With HSE06, we obtain for hafnium tungsten vanadium nitride (HfW<sub>4</sub>VN<sub>6</sub>) (P3m1) (remark: not the ground state; doubtful) a calculated band gap of 0.0 eV.
With DD-RSH-CAM, we obtain for gold aluminum gallium sulfide (Au<sub>2</sub>AlGaS<sub>4</sub>) (I-4) a calculated band gap of 1.8 eV.
Calculations on Zr<sub>2</sub>AuAg intermetallic (P4mm) with rSCAN yield a calculated band gap of 0.0 eV.
Calculations on CuAu-ordered GaAlN2 (P-4m2) with SCAN yield a calculated band gap of 3.4 eV.
Calculations on indium tantalum oxide (InTaO<sub>4</sub>) (C2/m) (uniaxial strain ε = +1.5% along [010]) with HSE06 yield a calculated band gap of 5.2 eV.
With HSE06, we obtain for In<sub>3</sub>Al<sub>2</sub>As<sub>2</sub>Bi<sub>3</sub> (Imm2) (lattice parameters set to In<sub>3</sub>Al<sub>2</sub>As<sub>2</sub>Sb<sub>3</sub> values) a calculated band gap of 0.0 eV.
With HSE06, we obtain for Sc<sub>3</sub>Hf<sub>2</sub>AlRh<sub>6</sub> intermetallic (Immm) ((010) plane strained biaxially by -1.2%) a calculated band gap of 0.0 eV.
Calculations on Hf3ZrSb2 (C2/m) with optPBE-vdW yield a calculated band gap of 0.0 eV.